Simulation summary

InAlTe3(010) surface (No. 14), 12.2 Å film / r²SCAN / ionization potential (IP): 5.78 eV
Na2Pd3O4 (Immm), neutral O vacancy, 36-atom cell, from the pure elements / r2SCAN+rVV10 / E_form: 3.19 eV
TiIn3 (No. 139) / r²SCAN / unit cell dimension a: 4.185 angstrom / cell length c: 9.597 angstrom
ScHfIrPd (No. 216) / HISS+SOC / computed band gap: 0.00 eV
TaMnIrRh (No. 119), neutral Ir-on-Mn antisite, 32-atom cell / GGA-PBEsol / average outward displacement of the defect's nearest neighbors: -0.002 angstrom / maximum atomic displacement in the host lattice: 0.054 angstrom
Zn2SeTe (No. 121) / Stillinger-Weber (force field) / elastic constant C44: 34.65 GPa / max. Γ phonon freq. (computed cell): 317.6 cm⁻¹ / VRH Poisson's ratio: 0.316 / longitudinal wave velocity of the polycrystalline aggregate: 4.524 km/s / polycrystalline transverse sound velocity: 2.348 km/s / Debye characteristic temperature from elastic data: 265.6 K
TiIr5 (No. 65) / GGA-PBEsol / DOS within ~0.2 eV of EF: 0.809 states/eV per atom / Voigt–Reuss–Hill shear modulus: 210.7 GPa / E_VRH: 524.7 GPa / VRH Poisson's ratio: 0.245 / longitudinal wave velocity of the polycrystalline aggregate: 5.611 km/s / polycrystalline transverse sound velocity: 3.261 km/s
Ti4TaNbP2 (Amm2) / N12 / enthalpy of formation: -0.97 eV/atom
Ba2NiP(11-20) surface (No. 160), 6.1 Å film / GGA-PBEsol / DOS within ~0.2 eV of EF: 0.729 states/eV per atom
TaRuCu (No. 107), Mn replacing Ru, 1 in 9 / r²SCAN / substitution energy E_sub: 1.17 eV
Sn5Si3C4Ge4 (No. 8) / GGA-PBEsol / enthalpy of formation: 0.38 eV/atom
NaFeO6I (P312), (11-20) surface, 7.5 Å film / GGA-PBEsol / electron affinity χ: 6.58 eV